Computed values

Formula & Symmetry & Case & Functional & Remark & Result \\
\hline
Pt$_3$Nb & - & thin (100)-oriented layer, thickness: approx. 9 Å & HSE03 & - & WF 5.02 eV \\
Pt$_5$Cr$_3$ & Cmmm, no. 65 & - & HSE & - & formation enthalpy -0.36 eV/atom \\
Sn$_2$CaO$_5$ & Cmcm, no. 63 & neutral oxygen monovacancy (3-fold site), 48-site supercell & DD-r2SCANH & - & theoretical largest gap near E$_F$ 3.165 eV; theoretical energy separation between the highest filled and lowest empty states 3.165 eV \\
skippenite (Bi$_2$Se$_2$Te) & - & phosphorus at the selenium position, 1/14 substitution & r2SCAN+D3(BJ) & doubtful & total magnetization of the cell 0.500 μB; maximum local spin moment 0.136 μB \\
RuFeSrO$_6$ & P312, no. 149 & - & PBEsol+U & doubtful: the cell isn't fully relaxed & theoretical E$_{gap}$ 0.00 eV \\
SnPd$_2$La$_2$ & P4/mbm, no. 127 & (100) face, 3.9 Å slab & r2SCAN+SOC & - & WF 2.61 eV \\
Nb$_4$Sr$_3$O$_{12}$ & Im$\bar{3}$, no. 204 & neutral strontium monovacancy, 38-site supercell & HSEsol & - & DOS near E$_F$ (about ±0.4 eV) 0.137 states/eV per atom \\
HfZnN$_2$ & R$\bar{3}$m, no. 166 & (11$\bar{2}$0) face, 5.0 Å slab & HSE & - & E$_{vac}$ − E$_{CBM}$ 2.40 eV \\